Simulation summary

According to B3LYP-D4/C-PCM with no outer waters, aqueous [Au(C2H3N3)(OH)(H2O)2]²⁺ (square planar, singlet, ligand bound by 1 ring N, protonated at ring N; ligand, in any protonation state: 1,2,4-triazole) has a distance from the Au center to the ligand's coordinated ring nitrogen of 1.986 Å, a gold–hydroxide bond length of 1.947 Å, a length of the shortest Au–OH₂ bond of 2.048 Å and a maximum Au–O(water) bond length of 2.075 Å.